{"compound": "a-Si3N4 with 4.3 NH2/nm² and 4.3 NH/nm²", "system": "O atom (in C6O6W; bonded to C; 3.0 Å above the adsorbate-free surface's top heavy atom; one of 4 alike) of reacted W(CO)6 (inserted into a surface Si-N bond), adsorbed at a surface density of 0.86 × 10¹⁴ per cm²", "method": "r²SCAN ΔSCF on r²SCAN+rVV10 geometries", "remark": "its lab check passed, but had no case like this; one small patch, and a learned potential made the glass; the surface is metastable, as it has a lower form; other products may be lower", "O 1s XPS peak position on a binding-energy scale zeroed at the adsorbate-free surface's vacuum level and calibrated with one measured line [eV]": 536.92}
{"compound": "Si(100)-(2×1), with one H on each dimer atom", "system": "reaction hexyne → C6H10* (in which the surface's Si-Si bond parts; hexyne = 3-hexyne), 1.18 nm² cell", "method": "optB88-vdW//r²SCAN+rVV10", "remark": "r2SCAN+rVV10 missed its lab check on barriers", "Ea from the adsorbed state [eV]": 1.76, "transition-state energy referenced to the reactants at infinite separation [eV]": 1.24}
{"compound": "gas-phase dissociation Si(OH)(OtBu) → Si(OtBu) + OH", "method": "B2GP-PLYP-D3(BJ)//ωB97X-D3(BJ)", "remark": "not checked against measurements", "0 K bond dissociation energy [eV]": 5.27}
{"compound": "gaseous Ge(SiMe3)4", "method": "PBE0-D3(BJ)", "d_Ge-Si (central atom-ligand bond) [Å]": 2.376, "intrinsic atomic orbital (IAO) charge of the central Ge atom [e]": -0.36, "Bader partial charge on the Ge centre [e]": -0.77}
{"compound": "a Ga dangling bond (backed by three N) with Si in place of the Ga near the interface of Si3N4 on the polar faces of GaN", "system": "0.6 Å into the GaN from interface 1, the Ga face, (0001), of GaN against Si3N4", "method": "r2SCAN", "remark": "one site in one model; the same calculation in HSE06 missed its lab check", "thermodynamic charge transition level ε(+1/0) referenced to the GaN valence band maximum [eV]": 1.74}
{"compound": "initially bare Ge(100), with buckled dimers (p(2×2)), after adsorbing 3.1 H per nm²", "system": "reaction 1/2 H2(g) → H(surface), 1.28 nm² cell", "method": "RPA@PBEsol//r²SCAN+rVV10", "remark": "r2SCAN+rVV10 missed its lab check on metals", "mean energy change of the reaction on going from zero to this coverage [eV]": -0.52}
{"compound": "H2Se adsorbed on amorphous Al2O3 with 7.2 OH per nm²", "system": "coverage 0.90 per nm², intact", "method": "rev-vdW-DF2//r²SCAN+rVV10", "remark": "not checked against measurements; one small patch, and a learned potential made the glass; the surface is metastable, as it has a lower form", "adsorbate binding energy Eb (more negative = stronger binding) [eV]": -0.55}
{"compound": "Fe on Mo's site beside an adatom of H in free-standing monolayer 2H-MoS2", "method": "r²SCAN+rVV10+SOC", "remark": "such values missed their lab check", "E(+1/+2) - E_VBM [eV]": -0.77, "E_CBM - E(+1/+2) [eV]": 2.50, "defect level ε(+2/+1) with respect to the vacuum level [eV]": -6.89, "E(0/+1) - E_VBM [eV]": 0.34, "E_CBM - E(0/+1) [eV]": 1.39, "defect level ε(+1/0) with respect to the vacuum level [eV]": -5.78}
{"compound": "fragmentation of gas-phase SnH(NH2)3⁺ to NH2⁺ and neutral SnH(NH2)2", "method": "ωB97M-V//ωB97X-D3(BJ)", "remark": "not checked against measurements", "dissociation energy at 0 K [eV]": 5.82}
{"compound": "Al/Ir-terminated IrAl(110) with one Al atom 4.4 Å below the surface replaced by Mo", "method": "rev-vdW-DF2", "Mo z-coordinate relative to the top atoms of the clean slab (positive towards vacuum) [Å]": -4.30, "off-site displacement of Mo [Å]": 0.10, "nearest Mo–Ir separation [Å]": 2.55, "nearest Mo–Al separation [Å]": 2.99, "partial charge on Mo from Bader analysis [e]": 1.01, "maximum host-atom displacement [Å]": 0.14}
{"compound": "a-In–Ga–Zn–O with cation ratio In:Ga:Zn = 2:2:1", "system": "Ga atom (bonded to 4 O at 1.83 to 1.90 Å), non-defective cell, melt-quench realization 8", "method": "LAK on r²SCAN geometries", "remark": "such values missed their lab check; a learned potential made the glass", "C_Q (e²qQ/h) of ⁷¹Ga [MHz]": -13.2}
{"compound": "Al-substituted polar orthorhombic HfO2 with Al on 6.25% of cation sites and 1.56% of the O sites vacant to compensate it", "system": "Hf30Al2O63 SQS (one configuration), (001) film strained biaxially by -3%, collective polarization reversal, o-t-o path", "method": "LDA", "remark": "not checked against measurements", "energy barrier for polarization reversal [meV per formula unit]": 80.3, "reaction energy of polarization switching, E_final − E_initial, without dopant rearrangement [meV per formula unit]": 41.3, "spontaneous polarisation along c, taken as half the switched charge [μC/cm²]": 56.3}